Compound, Symmetry, Case, Theory, Remark, Result
HfO2, Pca21, "La on Hf's site next to a vacancy of O, in its lowest form at each charge", DFT-HSE06, not checked against measurements, "lowest principal value of the elastic dipole tensor for q = -1, EF = E_VBM (positive = expansive) 9.5 eV; intermediate principal value of the elastic dipole tensor (positive = expansive) for charge state -1, Fermi level at the VBM 14.8 eV; highest elastic dipole principal value for the defect with charge -1, Fermi level at the top of the valence band (expansion positive) 17.6 eV"
exit-channel complex of the gas-phase RuCl4 + AlH(CH3)2 → RuHCl3 + Al(CH3)2Cl ligand exchange, -, multiplicity = 1, PBE0-D3(BJ)//ωB97X-D3(BJ), not checked against measurements; a ground state's spin is unsure; spin-contaminated, enthalpy relative to the separated reactants at 298 K -262.1 kJ/mol